Simulation summary

According to r2SCAN+rVV10, BaBiVO5 [Cm] has a volume of 16 Å³ per atom. According to DFT (r2SCAN), tetragonal Hf₂FeC₂ [I4/mmm, No. 139] has a volume of 13 Å³ per atom. At the DFT (r2SCAN) level, orthorhombic Cs₃MgInSn₃ [P2₁2₁2₁, No. 19] shows a volume of 47 Å³ per atom. At the r2SCAN+U level, CuCoB2O5 [P42/mcm] shows a volume of 13 Å³ per atom. According to DFT (r2SCAN), tetragonal Cr₆PdGa₄ [I4/mmm, No. 139] has a volume of 14 Å³ per atom. According to r2SCAN+rVV10, monoclinic AsF [P2₁, No. 4] has a volume of 18 Å³ per atom. According to hybrid DFT (HSE06), Cs6MgSc4TiS12 [P2/m] has a volume of 25 Å³ per atom. At the r2SCAN+rVV10 level, tetragonal CdSn₂As₂ [I4₁/amd, No. 141] shows a volume of 30 Å³ per atom.